Calculations on Ba3SnTe4 (space group P4/mmm, tetragonal) with r²SCAN+rVV10 yield an n-type DOS effective mass of 0.74 m0, a CB effective density of states at 300 K of 1.6e+19 cm^-3, a splitting between the lowest and second-lowest conduction bands of 0.26 eV, an effective mass of holes of 0.24 m0, an effective hole mass for density of states calculations of 0.85 m0 and an effective density of states in the valence band at 300 K of 2e+19 cm^-3.

With r2SCAN meta-GGA, we obtain for LaPdScSe3 (space group P21/m) an E_form of -1.8 eV per atom.

With r²SCAN+rVV10, we obtain for Nb2Se3 (space group P21/m, monoclinic) a density of electronic states at ε_F of 0.35 per eV per atom.

With r²SCAN+rVV10, we obtain for Sr2GeSbTe5 (space group Cmc21) an EFG V_zz (Ge) of -4.14 ×10²¹ V/m², a Ge-site field-gradient asymmetry parameter of 0.40, a Ge quadrupolar coupling constant C_Q (absolute value) of 19.6 MHz, a highest nuclear quadrupole resonance frequency of germanium of 3.23 MHz, an EFG V_zz (Sb) of -7.25 ×10²¹ V/m² and a Sb-site field-gradient asymmetry parameter of 0.32.